Calculated properties

* Al3InP2Sb2 in Cm: PBEsol (remark: doubtful: it includes the strain energy of another functional's geometry) heat of formation -0.26 eV atom⁻¹
* HfBr4 in P2/c: SCAN conduction-band effective mass 2.52 mₑ
* ScIn₂GaO₆ in R3: PBEsol heat of formation -2.30 eV atom⁻¹
* PbGeCSi in R3m: PBE (remark: doubtful: it includes the strain energy of another functional's geometry) heat of formation 0.58 eV atom⁻¹
* RbKCl2 in R-3m, (11-20) surface, 6.8 Å film: PBEsol average nearest-neighbor distance 3.109 Å, slab thickness between the outermost nuclei 4.516 Å, smallest interatomic separation 3.059 Å
* Fe₂PtPd in I4/mmm: PBEsol mean density of states in a window of roughly ±0.4 eV centred on EF 0.717 states/eV per atom, spin polarisation of the electronic states near the Fermi level -47.76 %, largest atomic spin magnetic moment 2.962 μ_B
* ZrTiSi₂ (100) in Pmn2₁, 7.4 Å thick film: PBEsol average nearest-neighbor distance 2.487 Å, slab thickness between the outermost nuclei 5.703 Å, smallest interatomic separation 2.373 Å
* molybdenum disulphide, neutral missing molybdenum atom in a sheet, supercell of 36 atoms: PBE z_max − z_min of the atomic positions 3.164 Å, mean outward NN displacement Δr around the defect 0.070 Å, largest displacement magnitude among host-lattice atoms 0.080 Å
* W₃MoSe₅STe₂ in Pm: PET-OMat-S+D3(BJ) (machine-learned potential) excess enthalpy over a mechanical mixture of Pm W₃MoS₆Te₂ and Pm W₃MoSe₆Te₂ 6.595 meV atom⁻¹
* NiCoO₂ (112̄0) in R3̄m, 7.0 Å thick film: PBEsol mean density of states in a window of roughly ±0.2 eV centred on EF 0.764 states/eV per atom
* ZrSnN₂Cl₂ in C2/m, 2D sheet, 2 ML: optB88-vdW ionization potential 7.30 eV
* Ga₄P₂AsSb (112̄0) in R3m, 4.0 Å thick film: r²SCAN (remark: doubtful: it includes the strain energy of another functional's geometry) specific surface energy 0.51 J m-2